{"formula": "C6H12N5NaO5", "sg": "P-1", "xc": "r²SCAN+rVV10", "elastic stiffness constant C11 [GPa]": 49.5, "elastic stiffness constant C12 [GPa]": 10.4, "elastic stiffness constant C13 [GPa]": 29.0, "elastic stiffness constant C22 [GPa]": 22.9, "elastic stiffness constant C23 [GPa]": 11.2, "elastic stiffness constant C33 [GPa]": 53.3}
{"formula": "CaMn₂O₄Sb", "sg": "C2/c", "xc": "r²SCAN+U", "elastic stiffness constant C46 [GPa]": 3.9}
{"formula": "GaMgSnY", "sg": "Pmmm", "xc": "DFT (r2SCAN)", "elastic stiffness constant C44 [GPa]": 44.1, "elastic stiffness constant C55 [GPa]": 33.9, "elastic stiffness constant C66 [GPa]": 36.6}
{"formula": "Cu₂O₄Sc", "sg": "C2/c", "xc": "DFT (r2SCAN)", "elastic stiffness constant C44 [GPa]": 63.5, "elastic stiffness constant C55 [GPa]": 88.4, "elastic stiffness constant C66 [GPa]": 76.7, "elastic stiffness constant C15 [GPa]": -31.2, "elastic stiffness constant C25 [GPa]": -5.3, "elastic stiffness constant C35 [GPa]": 15.2}
{"formula": "CN₄Sr₄", "sg": "Pnma", "xc": "DFT (r2SCAN)", "elastic stiffness constant C11 [GPa]": 123, "elastic stiffness constant C12 [GPa]": 33.8, "elastic stiffness constant C13 [GPa]": 44.6, "elastic stiffness constant C22 [GPa]": 108, "elastic stiffness constant C23 [GPa]": 31.4, "elastic stiffness constant C33 [GPa]": 49.8}
{"formula": "Mg₂O₅S", "sg": "C2/m", "xc": "DFT (r2SCAN)", "elastic stiffness constant C46 [GPa]": 20.2}
{"formula": "BaRh6Ge3Si", "sg": "P-6m2", "xc": "DFT (r2SCAN)", "elastic stiffness constant C11 [GPa]": 271, "elastic stiffness constant C12 [GPa]": 109, "elastic stiffness constant C13 [GPa]": 139, "elastic stiffness constant C33 [GPa]": 255, "elastic stiffness constant C44 [GPa]": 94.3}
{"formula": "Ag₂AuLa₃", "sg": "Cmmm", "xc": "DFT (r2SCAN)", "elastic stiffness constant C11 [GPa]": 82.4, "elastic stiffness constant C12 [GPa]": 45.7, "elastic stiffness constant C13 [GPa]": 51.9, "elastic stiffness constant C22 [GPa]": 83.2, "elastic stiffness constant C23 [GPa]": 51.2, "elastic stiffness constant C33 [GPa]": 81.6}
{"formula": "GeIn₂MgO₆", "sg": "R3", "xc": "DFT (r2SCAN)", "elastic stiffness constant C11 [GPa]": 326, "elastic stiffness constant C12 [GPa]": 142, "elastic stiffness constant C13 [GPa]": 86.3, "elastic stiffness constant C33 [GPa]": 235, "elastic stiffness constant C44 [GPa]": 79.9, "elastic stiffness constant C14 [GPa]": 13.2}
{"formula": "AlO₆Ti₂V", "sg": "P1", "xc": "r²SCAN+U", "elastic stiffness constant C11 [GPa]": 346, "elastic stiffness constant C12 [GPa]": 166, "elastic stiffness constant C13 [GPa]": 153, "elastic stiffness constant C22 [GPa]": 339, "elastic stiffness constant C23 [GPa]": 143, "elastic stiffness constant C33 [GPa]": 332}
{"formula": "Te₃V₂", "sg": "C2/m", "xc": "r²SCAN+rVV10", "elastic stiffness constant C44 [GPa]": 36.3, "elastic stiffness constant C55 [GPa]": 4.7, "elastic stiffness constant C66 [GPa]": 12.0, "elastic stiffness constant C15 [GPa]": 1.4, "elastic stiffness constant C25 [GPa]": 2.6, "elastic stiffness constant C35 [GPa]": 0.4}
{"formula": "Cr₂O₁₇Ti₇", "sg": "P-1", "xc": "r²SCAN+U", "elastic stiffness constant C11 [GPa]": 327, "elastic stiffness constant C12 [GPa]": 141, "elastic stiffness constant C13 [GPa]": 148, "elastic stiffness constant C22 [GPa]": 397, "elastic stiffness constant C23 [GPa]": 126, "elastic stiffness constant C33 [GPa]": 398}
{"formula": "Au₂In₄La", "sg": "Pnma", "xc": "DFT (r2SCAN)", "elastic stiffness constant C11 [GPa]": 124, "elastic stiffness constant C12 [GPa]": 52.9, "elastic stiffness constant C13 [GPa]": 56.6, "elastic stiffness constant C22 [GPa]": 125, "elastic stiffness constant C23 [GPa]": 67.8, "elastic stiffness constant C33 [GPa]": 96.1}
{"formula": "Mg2SnS4", "sg": "Pnma", "xc": "DFT (r2SCAN)", "elastic stiffness constant C11 [GPa]": 87.5, "elastic stiffness constant C12 [GPa]": 35.7, "elastic stiffness constant C13 [GPa]": 30.4, "elastic stiffness constant C22 [GPa]": 88.1, "elastic stiffness constant C23 [GPa]": 29.4, "elastic stiffness constant C33 [GPa]": 137}
{"formula": "Cr₂O₁₀Rb₂U", "sg": "P-1", "xc": "DFT (r2SCAN)", "elastic stiffness constant C24 [GPa]": -5.9, "elastic stiffness constant C25 [GPa]": -1.4, "elastic stiffness constant C26 [GPa]": -6.6, "elastic stiffness constant C34 [GPa]": -8.4, "elastic stiffness constant C35 [GPa]": -7.3, "elastic stiffness constant C36 [GPa]": -1.8}
{"formula": "C₂FKO₄Sn", "sg": "P2₁/c", "xc": "r²SCAN+rVV10", "elastic stiffness constant C44 [GPa]": 17.6, "elastic stiffness constant C55 [GPa]": 14.1, "elastic stiffness constant C66 [GPa]": 8.2, "elastic stiffness constant C15 [GPa]": 2.4, "elastic stiffness constant C25 [GPa]": -3.4, "elastic stiffness constant C35 [GPa]": -11.4}